Formula; Symmetry; experiment; Method; Remark; Formation energy [eV atom⁻¹]
Al5 Pt1 Ti2; Cmmm; -; optB88-vdW; -; -0.65
Cd2 Mg1 S1 Se2; P3m1; -; PET-OMat-S (machine-learned potential); -; -0.74
Ca1 O6 Sb2; C2/m; -; PBEsol; -; -1.82
La4 O9 Y2; P3m1; -; PBEsol; -; -3.49
N1 Sn1 Zr2; R3m; -; PBEsol; -; -1.27
Ba1 Cu1 P1; I41md; -; vdW-DF2; -; -0.82
C1 Hf2 N3 Nb2; P4/mmm; -; r2SCAN; -; -1.38
Cu1 Pd2 Sc1; P4/mmm; -; r2SCAN; -; -0.73
Ga2 Ge1 Mn2; P-3m1; -; HSE06; doubtful; 0.02
ScInSb2Te6; R3m; -; SCAN+rVV10; -; -0.43
theta-Al2Cu; -; formation enthalpy -40.2 kJ/mol (θ); HSE06; doubtful: it includes the strain energy of another functional's geometry; -0.14
LaAgCuAl3; P-6m2; -; LAK; doubtful: it includes the strain energy of another functional's geometry; -0.40
Be1 Ge1 Os1; I4mm; -; PBEsol; -; -0.22
Ra4SrO5; I4/m; -; r2SCAN; -; -2.59
Al1 B4 Mo1; Immm; -; BEEF-vdW; -; -0.22
S5 Se3 Sn4; Cm; -; vdW-DF2; doubtful: it includes the strain energy of another functional's geometry; -0.40
Hg4SSeTe2; R3m; -; PBEsol; -; -0.15
Y2AuO2; I4/mmm; -; HSE06; -; -2.74
Ag1 Au1 Eu2 Mg4; Amm2; -; r2SCAN; -; -0.38
As2 Ca1 Ni2; P-3m1; -; HSE06; -; -0.61
Al2 Mn1 Pd9; P-3m1; -; MACE-MPA-0 (machine-learned potential); -; -0.50
TiWMoSi6; Fmm2; -; HSE06; -; -0.44
Fr2RhF5; P4/mmm; -; LDA; doubtful: it includes the strain energy of another functional's geometry; -2.35
Sr3CaTe4; Cmmm; -; PBEsol+D3(BJ)-ATM; -; -1.75
Hf4ZrRh; P4/mmm; -; r2SCAN; -; -0.29
Ag2 Ti1 Zn1; I4/mmm; -; r2SCAN-L; -; 0.06
Bi2 Ga4 Ge1 Se1; I-42m; -; PBEsol; -; -0.06
Co4 Cu1 Ta1; F-43m; -; PBEsol; -; -0.10
RbMgAsBr3Cl3; P1; -; r2SCAN; -; -1.46
Cd1 O4 Sc2; P-42m; -; HSE06; -; -2.69
InAlGa2Sb4; Amm2; -; PBEsol; -; -0.09
Y6Zn4AlGa; C2/m; -; SOGGA11; -; -0.46